Calculated properties

[DFT (r2SCAN)] K4Br3Cl [Imm2]: hole effective mass (harmonic mean over directions) = 1.873 mₑ, highest Γ-point phonon frequency of the simulation cell = 145.6 cm-1, excess enthalpy over a mechanical mixture of P63/mmc KCl and P63/mmc KBr = 3.748 meV atom⁻¹